Compound & Space group & System & Theory & Computed bandgap energy [eV] & experiment \\
\hline
Pb3O4 & P42/mbc & - & optB86b-vdW & 1.19 & band gap = 2.14 eV (red lead) \\
brookite TiO2(010) & Pbca & 13.8 Å film & GGA-PBEsol & 2.30 & bulk TiO2 (brookite, Pbca): band gap = 3.2 eV \\
GaCl3 & C2/m & - & HSE06@PBE & 4.86 & - \\
ordered Sn0.25Ge0.75O2 & Pmmm & - & HSE & 2.94 & - \\
Sn(0001) & P63/mmc & 23.0 Å film, hydrogen-capped & rVV10 & 0.00 & bulk Sn (α (gray tin), Fd-3m): band gap = 0.0 eV (zero-gap) \\
Bi3SbS3Te3 & Pm & free-standing 2D crystal, 1 layer & PBE+D3(BJ) & 0.81 & - \\
ZnCl2 & R-3m & - & RPBE+D3+U & 4.89 & - \\
defect stannite ZnGa2S4(101) & - & 9.3 Å film & HSE06+D4 & 3.22 & - \\